anion-doped polar o-HfO₂ with 3.12% of the anion sites occupied by N and 1.56% of the O sites vacant as charge compensation, lattice-matched to the (111) plane of the polar phase at +2% biaxial strain, in its own lowest-energy orientation, Hf₃₂O₆₁N₂ supercell
functional: HSE06 on r²SCAN+rVV10 geometries
remark: not checked against measurements
computed band gap (counting any defect levels): 4.78 eV

beta-Ga₂O₃, P in an interstitial position, defect charge of +5
functional: r²SCAN
remark: rough, as a distortion around the defect is nearly unstable
stretching force constant between P and O (the nearest O): 33.0 eV/Å²
stretching force constant between P and O (the 2nd to 3rd nearest O): 27.9 eV/Å²
stretching force constant between P and O (the 4th nearest O): 26.5 eV/Å²

otherwise clean (110)-oriented GaAs surface, reaction H* + H* → H2(g) (recombinative desorption) at two bonded surface atoms (Ga-H and N-H), 1.35 nm² surface cell
functional: r²SCAN+rVV10
zero-point correction to the activation barrier: -0.15 eV
zero-point correction to the reaction energy (to the separated products): -0.23 eV

diamond(111), with one H on each top C atom, after replacing 13.7 H per nm² by F, removal of one surface atom as CF(g), 0.88 nm² surface cell
functional: rev-vdW-DF2//r²SCAN+rVV10
remark: not checked against measurements; an upper bound
removal energy (at the easiest site found, with any ligands taken from the surface): 9.23 eV

the reaction HCHO* → HCO* + H* on Mo(110) precovered with 2.3 (Cp) per nm², 1.75 nm² cell
functional: optB88-vdW//rev-vdW-DF2
remark: the same calculation in rev-vdW-DF2 missed its lab check on clean surfaces' barriers; any barrier to entering the layer is left out
energy of the transition state relative to the gas-phase reactant: -1.93 eV

one extra Ni atom in amorphous SiC:H containing 42% H, EF at midgap
functional: r²SCAN
remark: not checked against measurements; the glass is a bond-switching model
most stable charge state: 0.00 e

single Ru atom adsorbed at a close-packed step of Ag(100)
functional: RPBE
remark: the adatom is metastable, as it's lower once it enters or rearranges the surface
energy at the step's foot relative to the terrace: -0.364 eV

bixbyite In2O3 (space group Ia-3), Ga on In's site next to N on O's site, charge +2, spin 1/2, on the In site with 6 O at a mean 2.19 Å, about C1 symmetry, nucleus: In with 5 O at 2.16 to 2.18 Å and 1 N at 2.54 Å, 2.54 Å from the atom with the most spin
functional: r²SCAN on HSE06 geometries
quadrupole coupling eQVzz/h of ¹¹⁵In: 157 MHz
net spin on the atom (in its Voronoi cell): -0.003 electrons

Ru (space group P6₃/mmc, no. 194), iridium atoms randomly occupying ruthenium lattice sites, 6.2 defects per 100 lattice sites
functional: GGA-PBEsol
shortest distance from Ir to the nearest Ir: 2.65 Å
shortest distance from Ir to the nearest Ru: 2.63 Å
shortest distance from Ru to the nearest Ru: 2.60 Å

a single Sb adatom at an A step (with a square microfacet) of Cu(111)
functional: transition-state theory on RPBE with r²SCAN+rVV10's prefactor
remark: the same calculation in r2SCAN+rVV10 missed its lab check on barriers
rate per path of hopping along the step's foot (25 °C): 8.8e+06 s⁻¹
rate per path of hopping along the step's foot (100 °C): 1.1e+08 s⁻¹
rate per path of hopping along the step's foot (250 °C): 1.9e+09 s⁻¹
rate per path of hopping along the step's foot (400 °C): 9.5e+09 s⁻¹

aqueous etch step in which H2O cleaves the Si-Si bond of Si(OH)₃-Si(SiH₃)(GeH₃)₂ (cluster model of SiGe), microsolvated by 3 additional waters, in pure water, associative channel
functional: LC-ωPBE-D3(BJ)/SMD//B3LYP-D4
remark: this method missed its lab check
Gibbs energy of the reactant complex relative to the separated reactants (25 °C): 6.0 kJ/mol
Gibbs energy of the first transition state relative to the separated reactants (Si-O forms, 25 °C): 61.3 kJ/mol
Gibbs energy of the first intermediate relative to the separated reactants (adduct, 25 °C): 47.8 kJ/mol
Gibbs energy of the second transition state relative to the separated reactants (Si-Si breaks and H transfer, 25 °C): 95.4 kJ/mol
Gibbs energy of the second intermediate relative to the separated reactants (with the bond broken and a new group on the center, 25 °C): 63.3 kJ/mol
Gibbs energy of the product complex relative to the separated reactants (25 °C): -76.3 kJ/mol

amorphous InGaZnO4 (cooled at 3 K/ps), O atom (neighbours Zn at 1.88 Å (which has 4 O), Zn at 1.93 Å (4 O), Zn at 2.11 Å (4 O), In at 2.13 Å (3 O); 2.5 Å from the defect) at an O vacancy (charge 0; the missing O was bonded to 2 In and 2 Zn; nearest metals In at 1.9 Å, In at 1.9 Å, Zn at 2.2 Å, Zn at 2.3 Å and Ga at 3.4 Å)
functional: r²SCAN
remark: not checked against measurements; a learned potential made the glass; with the core hole its sign may differ
initial-state O 1s binding-energy shift (relative to its element's mean in the defect-free film): 0.23 eV
initial-state O 1s binding-energy shift (relative to the same atom without the defect): 0.56 eV

α-cristobalite SiO₂(101) terminated by 4.9 non-geminal single silanol groups per nm², reaction O-GaCl2* + Sb(SiMe3)3 → O-GaCl(Sb(SiMe3)2)* + SiMe3Cl (ligand swap with a co-reactant; following O-H* + GaCl3 → O-GaCl2* + HCl; the grafted Ga is bonded to one O and one OH of the surface), 1.63 nm² surface cell
functional: HSE06-D3(BJ)//r²SCAN+rVV10
remark: not checked against measurements
activation barrier (from the adsorbed state): 1.39 eV
transition-state energy (relative to the separated reactants): -0.31 eV
reverse barrier (from the adsorbed products): 1.08 eV

the reactant complex of the gas-phase abstraction Rh(EtCp)(CO)2 + F → Rh(cyclo[C(CH2CH2)CHCHCHCH])(CO)2 + HF, doublet
functional: ωB97X-D3(BJ)
entropy at 298 K and 1 bar relative to the separated reactants: -118.6 J/(mol K)
Rh-F distance (additional bond between the two reactants): 2.21 Å
Rh-F Mayer bond order (additional bond between the two reactants): 0.61
total Hirshfeld charge on the first reactant's atoms: 0.45 e
net spin population on the first reactant's atoms: 0.78

Ge vacancy near the pseudomorphic Si₀.₅Ge₀.₅/Si(001) interface, 2.1 Å into the Si0.5Ge0.5 from interface 1, at a site bonded to 4 Si, Fermi level at the VBM of Si0.5Ge0.5, against Ge
functional: r²SCAN
remark: one site in one model; a nearby site is lower; a lower state of another sort isn't counted; not checked against measurements
formation energy (charge 0): 3.47 eV
formation energy (charge -1): 3.62 eV

4H-SiC(0001̄) with each top C singly capped by H, 1.0 H per nm² of which are replaced by I, reaction H(surface) + 1/2 I2(g) → I(surface) + 1/2 H2(g), 0.98 nm² surface cell
functional: HSE06//r²SCAN+rVV10
remark: r2SCAN+rVV10 missed its lab check on metals; on the hexagonally stacked one of this polytype's two terraces
mean reaction energy (from zero up to this coverage): 0.52 eV

CO adsorbed on (110)-oriented, Al/Rh-terminated RhAl after prior adsorption of 5.9 Al(CH₃) per nm², surface cell area 1.01 nm²
functional: rev-vdW-DF2
remark: the layer rearranges into a higher form than its reference, and a lower one may exist
shortest bond from adsorbate C to surface Rh: 1.86 Å
C-O bond length within the adsorbate: 1.16 Å

a-GaZnO (Ga:Zn = 1:5), nearest metal to an H on metal at an O vacancy holding one H (charge +1)
functional: HSE06 on r²SCAN geometries
remark: such values missed their lab check; a learned potential made the glass; some sites include a lasting rearrangement of the glass
size of the quadrupole coupling C_Q of ⁶⁷Zn (mean over 12 sites where that is Zn): 19.3 MHz
size of the quadrupole coupling C_Q of ⁶⁷Zn (lowest of 12 sites where that is Zn): 4.1 MHz
size of the quadrupole coupling C_Q of ⁶⁷Zn (highest of 12 sites where that is Zn): 33.1 MHz
scatter (1σ) of the size of the quadrupole coupling C_Q of ⁶⁷Zn (over 12 sites where that is Zn): 7.5 MHz
size of the quadrupole coupling C_Q of ⁷¹Ga (mean over 10 sites where that is Ga): 13.6 MHz
size of the quadrupole coupling C_Q of ⁷¹Ga (lowest of 10 sites where that is Ga): 7.6 MHz

monoclinic HfO2 (space group P21/c), Ca on Hf's site next to interstitial H, net spin 0 μB at charge +1 and 1 μB at charge 0, in a metastable form at charge 0
functional: DD-r²SCAN
remark: one charge is never the lowest (negative U); the carrier changes its orbital on the way; one vibration describes it poorly; from an extrapolated curve; such barriers missed their lab check, and real ones can be far lower
Marcus capture barrier (electron capture at charge +1): 0.08 eV

TiI₄/Al-terminated Al₃Ti(110) with an I precoverage of 6.4 nm⁻², surface cell area 1.4 nm²
functional: r²SCAN+rVV10//rev-vdW-DF2
remark: the same calculation in rev-vdW-DF2 missed its lab check on clean surfaces; may include the slab's own magnetism; the layer has a lower arrangement that the search missed; it binds differently on the clean surface
change in adsorption energy from the clean surface (positive if weaker): 2.02 eV

dissociative electron attachment to gas-phase Cr(CO)₄(NH₃) producing Cr(CO)₃(NH₃)⁻ and CO
functional: r²SCAN-D4//ωB97X-D3(BJ)
remark: not checked against measurements; the double hybrid and the other functionals disagree
thermochemical threshold energy at 0 K: 0.86 eV

amorphous phase of In-Ga-Zn-O with 1:3:6 cation stoichiometry, Zn atom (bonded to 4 O at 1.94 to 1.95 Å), defect-free quenched configuration #6
functional: r²SCAN
remark: such values missed their lab check; a learned potential made the glass
quadrupole coupling C_Q of ⁶⁷Zn: 14.7 MHz
field-gradient asymmetry η: 0.43

reaction RuCl4* + Si* → RuCl3* + SiCl* on Ru/Si-terminated CsCl-type RuSi(110) precovered with 14.4 Si per nm², surface cell area 0.97 nm²
functional: optB88-vdW//rev-vdW-DF2
remark: the same calculation in rev-vdW-DF2 missed its lab check on clean surfaces' barriers; the surface itself rearranges; the layer rearranges into a higher form than its reference, and a lower one may exist; an adsorbed state may be short-lived; only an estimate, as no saddle converged
reverse activation barrier from the separately adsorbed products: 4.74 eV

amorphous Ga-Zn oxide (Ga:Zn = 5:1), O atom (of a hydroxyl; neighbours Ga at 1.89 Å (which has 4 O), Ga at 1.92 Å (4 O); H at 0.972 Å; 0.97 Å from the defect) at interstitial H (charge +1; as a hydroxyl; nearest metals Ga at 2.4 Å, Ga at 2.5 Å, Ga at 2.9 Å, Ga at 3.1 Å and Zn at 3.3 Å)
functional: r²SCAN with a full core hole
remark: such values missed their lab check; a learned potential made the glass
shift of the onset of the O K-edge absorption (relative to the same atom without the defect): 1.95 eV
shift of the centroid of the O K-edge absorption (relative to the same atom without the defect): 0.94 eV